First-principles data

## Si2H6 on bare TiN(111) (Ti termination), coverage 1.08 per nm², intact
r2SCAN+rVV10 results
remark: the slab's magnetism is unchecked; the slab's magnetism is probably much exaggerated; at best metastable, as a reacted form is lower in r2SCAN+rVV10
closest bonding distance of adsorbate Si to surface Ti: 2.62 Å
closest bonding distance of adsorbate H to surface Ti: 1.77 Å
largest Si-H bond length change upon adsorption: 0.195 Å
largest change in d(Si–Si) from the free to the adsorbed molecule: 0.017 Å